Compound  Space group  System  experiment  Theory  Remark  Result
SiSSe  P3m1  -  SiSSe (phase not stated): density 2.63 g/cm³ (orthorhombic, shock-synthesised)  PBE+D3(BJ)  -  density ρ 3.992 g/cm^3; avg. NN distance rNN 2.371 Å; lattice constant a 3.371 Å; length of lattice vector c 5.878 Å; mean distance between the silicon site and the 6 closest atoms 2.386 Å
YScIn2N4  P2/m  -  -  LDA  -  density ρ 7.047 g/cm^3; avg. NN distance rNN 2.287 Å; lattice constant a 5.552 Å; b 3.309 Å; length of lattice vector c 5.728 Å; β (conventional cell) 110.1 °
B2NAs  Amm2  -  -  PBE+D3(BJ)  -  density ρ 3.614 g/cm^3; avg. NN distance rNN 1.582 Å; lattice constant a 2.909 Å; b 6.719 Å; length of lattice vector c 5.197 Å; mean distance between the arsenic site and the 3 closest atoms 1.901 Å
B3NAs2  Imm2  -  -  r2SCAN  -  density ρ 5.010 g/cm^3; avg. NN distance rNN 1.763 Å; lattice constant a 3.144 Å; b 9.381 Å; length of lattice vector c 4.412 Å; mean distance between the nitrogen site and the 4 closest atoms 1.688 Å
InVAs2I2  Cm  -  -  PBE+D3(BJ)  -  density ρ 5.710 g/cm^3; avg. NN distance rNN 2.616 Å; lattice constant a 15.06 Å; b 3.793 Å; length of lattice vector c 6.165 Å; β (conventional cell) 109.9 °
LiCd  Pm-3m  -  -  PBEsol  -  density ρ 5.746 g/cm^3; avg. NN distance rNN 2.819 Å; lattice constant a 3.255 Å; mean distance between the cadmium site and the 8 closest atoms 2.819 Å
Pt2TiSi  Pmc2_1  -  -  PBE  -  density ρ 12.46 g/cm^3; avg. NN distance rNN 2.495 Å; lattice constant a 4.525 Å; b 4.929 Å; length of lattice vector c 5.569 Å; mean distance between the titanium site and the 8 closest atoms 2.786 Å
CrMoN2  P-3m1  P-3m1 order with 25% unlike pairs  -  PBE  doubtful: the cells may differ in a second way, such as a distortion that only some of them made, so their differences needn't come from the stated change  density ρ 7.986 g/cm^3; avg. NN distance rNN 2.075 Å
HfZrNbTe6  P3m1  -  -  PBE+D3(BJ)  -  density ρ 7.701 g/cm^3; avg. NN distance rNN 2.847 Å; lattice constant a 3.780 Å; length of lattice vector c 19.66 Å; mean distance between the tellurium site and the 3 closest atoms 2.847 Å
Cd2MgSe3  I-4m2  -  -  PBEsol  -  density ρ 4.889 g/cm^3; avg. NN distance rNN 2.603 Å; lattice constant a 4.282 Å; length of lattice vector c 18.01 Å; mean distance between the magnesium site and the 4 closest atoms 2.572 Å
GaVCGe  R3m  -  -  PBEsol  -  density ρ 5.631 g/cm^3; avg. NN distance rNN 2.018 Å; lattice constant a 3.217 Å; length of lattice vector c 20.27 Å; mean distance between the gallium site and the 3 closest atoms 1.945 Å
hexagonal close-packed Ni  -  -  a = 2.495, c = 4.048 Å (hcp, 298 K); Ni (Fm-3m): density 8906 kg/m³ (293 K, 99.9% pure)  PBE  -  density ρ 8.931 g/cm^3; avg. NN distance rNN 2.483 Å; lattice constant a 2.483 Å; length of lattice vector c 4.088 Å; mean distance between the nickel site and the 12 closest atoms 2.490 Å
AlSb  Cmcm  -  AlSb (F-43m): density 4.26 g/cm³ (300 K)  r2SCAN  -  density ρ 4.949 g/cm^3; avg. NN distance rNN 2.739 Å; lattice constant a 5.463 Å; b 6.850 Å; length of lattice vector c 5.336 Å; shortest interatomic distance involving Al 2.739 Å
Ru4PtNi3  P4/mmm  -  -  PBEsol  -  density ρ 12.88 g/cm^3; avg. NN distance rNN 2.564 Å; lattice constant a 3.666 Å; length of lattice vector c 7.440 Å; mean distance between the ruthenium site and the 12 closest atoms 2.605 Å
NiCu2AuSn2  I4mm  -  -  PBEsol  -  density ρ 10.63 g/cm^3; avg. NN distance rNN 2.556 Å; lattice constant a 3.812 Å; length of lattice vector c 13.33 Å; mean distance between the nickel site and the 10 closest atoms 2.677 Å
BaCd  Pm-3m  -  a = 4.215 Å (bcc)  PBE  -  density ρ 5.431 g/cm^3; avg. NN distance rNN 3.674 Å; lattice constant a 4.242 Å; mean distance between the barium site and the 8 closest atoms 3.674 Å
TlAl2CSb  P4mm  -  -  rev-vdW-DF2  -  density ρ 5.771 g/cm^3; avg. NN distance rNN 2.300 Å; lattice constant a 3.774 Å; length of lattice vector c 7.921 Å; mean distance between the antimony site and the 4 closest atoms 2.798 Å
ordered GaP0.4As0.4Sb0.2  I-4m2  -  -  PBEsol  -  density ρ 4.997 g/cm^3; avg. NN distance rNN 2.428 Å; lattice constant a 4.005 Å; length of lattice vector c 28.27 Å; mean distance between the gallium site and the 4 closest atoms 2.453 Å
ordered Ba0.5Ca0.5TiO3  P4/mmm  -  -  PBEsol  -  density ρ 5.143 g/cm^3; avg. NN distance rNN 2.095 Å; lattice constant a 3.909 Å; length of lattice vector c 7.800 Å; mean distance between the calcium site and the 12 closest atoms 2.713 Å
Pb3HfZr2S9  Cmmm  -  -  r2SCAN  -  density ρ 5.580 g/cm^3; avg. NN distance rNN 2.574 Å; lattice constant a 7.017 Å; b 21.89 Å; length of lattice vector c 4.926 Å; mean distance between the zirconium site and the 6 closest atoms 2.528 Å
Ta2Sn  P63/mmc  -  -  PBE  -  density ρ 13.85 g/cm^3; avg. NN distance rNN 2.810 Å; lattice constant a 4.842 Å; length of lattice vector c 5.677 Å; mean distance between the tin site and the 11 closest atoms 2.988 Å
Ta2TiNbO8  Imm2  -  -  PBE  -  density ρ 7.421 g/cm^3; avg. NN distance rNN 2.017 Å; lattice constant a 6.828 Å; b 6.905 Å; length of lattice vector c 5.986 Å; mean distance between the niobium site and the 6 closest atoms 2.078 Å
ordered Cd0.6Mg0.4S0.8Se0.2  R3m  -  -  PBE  -  density ρ 3.849 g/cm^3; avg. NN distance rNN 2.535 Å; lattice constant a 4.164 Å; length of lattice vector c 51.12 Å; mean distance between the magnesium site and the 4 closest atoms 2.515 Å
h-ScN  P6_3/mmc  -  ScN (Fm-3m): density 4.2 g/cm³  PBEsol  -  density ρ 3.709 g/cm^3; avg. NN distance rNN 2.134 Å; lattice constant a 3.697 Å; length of lattice vector c 4.461 Å; mean distance between the scandium site and the 4 closest atoms 2.158 Å